Calculations on a (101̄0)-oriented Sr₂Au₃Al₆ surface [P6̄2m, hexagonal] (6.9 Å thick layer) with r2SCAN+SOC (remark: doubtful: it includes the strain energy of another functional's geometry) yield a surface energy of 1.03 J/m2.

With SevenNet-0 (machine-learned potential), we obtain for Sc₃IrO [R3̄c, rhombohedral] an elastic constant C44 of 70.62 GPa, a Poisson's ratio (Hill average) of 0.262, a longitudinal speed of sound in a polycrystal of 4.991 km/s, a transverse speed of sound in a polycrystal of 2.835 km/s and an elastic Debye temperature of 377.0 K.

Calculations on a (010)-oriented CsRb₄Br₅ surface [Immm, orthorhombic] (10.4 Å thick layer) with DFT (PBEsol) yield an electron affinity of 1.53 eV.

With DFT-LDA, we obtain for a (010)-oriented AuCuF₆ surface [P2₁/c, monoclinic] (11.0 Å thick layer) a calculated band gap of 0.00 eV.

Calculations on a (101̄0)-oriented Zr₂Fe₃Si surface [P6₃/mmc, hexagonal] (8.5 Å thick layer) with HSE06 hybrid DFT yield a work function of 3.87 eV.

Calculations on Cu substituting for Mg in Mg2YPt9 [P4/mmm] (1 in 4) with DFT (PBEsol) yield a density of states within about 0.4 eV of the Fermi level of 0.794 states/eV per atom.

As measured, PuO2 (Fm-3m) has a = 5.4 Å (fluorite, 298 K). With DFT (PBEsol), we obtain for plutonium dioxide (PuO₂) [Fm3̄m, cubic] a lattice constant a of 5.315 Å.

With r2SCAN meta-GGA, we obtain for a film with its surfaces parallel to the (100) planes of HfPd₂Au₆ (about 12 Å thick, orientation given in the ordered crystal's axes, with silver in place of the outermost gold) a work function of 4.22 eV.

Calculations on ZrHfPd₂ [Cmmm, orthorhombic] with r2SCAN meta-GGA yield a bulk modulus of 146 GPa.

Calculations on V₄ZnC₂S [P6̄m2, hexagonal] with HSE06 hybrid DFT (remark: doubtful: it includes the strain energy of another functional's geometry) yield a formation energy of -0.66 eV/atom.

Calculations on Cu₂HgGeSe₂Te₂ [Fmm2, orthorhombic] with HSE06 hybrid DFT (remark: doubtful) yield a calculated band gap of 0.31 eV.

With r2SCAN meta-GGA, we obtain for a neutral At vacancy in La2Cl5At [Pm] (32-atom cell) a net spin moment of the cell of 1 μB and a largest spin moment on one atom of 0.188 μB.